DFT results

formula, space group, theory, net spin moment [μB per atom]
Co2ZnGa, I4/mmm, r²SCAN, 0.0
Sb2S3, Ama2, r2SCAN+rVV10, 0.0
Cr5O12, Pbcn, r2SCAN+U, 0.0
ScTiBe2Si2, P-3m1, r²SCAN, 0.0